| Crystal | Case | Theory | Remark | E_vac − E_VBM [eV] |
|---|---|---|---|---|
| GeBiSbTe4 | freestanding sheet, uniaxially strained in-plane by -1%, normal to a shortest lattice vector | DFT (PBEsol) | doubtful | 5.20 |
| HfSe2 | sheet, +2.4% uniaxial strain in its plane, at right angles to a shortest lattice vector, other dimensions held | DFT-LDA | - | 5.63 |
| GaTe | sheet | r2SCAN meta-GGA | - | 5.50 |
| PtSe2 (platinum diselenide) | freestanding sheet, with the lattice vectors of ZrSe2 | PW91 | - | 5.76 |